DFT results

CCSD(T)//ωB97X-D3(BJ) run on gas-phase DEA channel PH₂(SiH₃) + e⁻ → PH₂⁻ + SiH₃ (remark: not checked against measurements) finished: thermodynamic threshold energy at 0 K = 1.77 eV
CCSD(T)//ωB97X-D3(BJ) run on the gas-phase dissociative ionization e⁻ + SiCl3(NHMe) → SiCl3⁺ + NHMe + 2 e⁻ (remark: not checked against measurements) finished: thermodynamic threshold energy at 0 K = 12.33 eV